Computed values

rev-vdW-DF2 run on solid Zr(C15H28N3)2(NMe2)2 (C15H28N3 has SMILES CN(C)C(=NC1CCCCC1)[N-]C1CCCCC1), P21/c molecular crystal with 4 formula units in the primitive unit cell (remark: this method missed its lab check on differences between like compounds; this functional's sublimation energies depend on the pseudopotentials) finished: sublimation energy at 0 K without ZPE = 192.2 kJ mol⁻¹, approximate solid-to-gas enthalpy change at 298 K (static energy change − 2RT) = 187.3 kJ mol⁻¹, energy required to separate the crystal into isolated molecules frozen at their crystal geometry = 201.2 kJ mol⁻¹, ΔE_intra (crystal conformation → relaxed gas-phase conformation) = -9.0 kJ mol⁻¹